Calculated properties

InGaZnO4 in P2/m, Li on Zn's site next to interstitial F, Ga and Zn ordered in rows, charge -1, spin 1/2, about C1 symmetry, nucleus: Li with 1 F at 1.80 Å and 3 O at 1.96 to 2.00 Å, part of the defect, 2.68 Å from the atom with the most spin; HSE06; ⁷Li isotropic hyperfine coupling constant: -0.80 MHz; ⁷Li dipolar hyperfine coupling T (A∥ = a_iso + 2T): 1.23 MHz; CQ(⁷Li): -0.20 MHz; asymmetry parameter η: 0.39; ∫(ρ↑ − ρ↓) dV over the atom's Voronoi cell: -0.001 electrons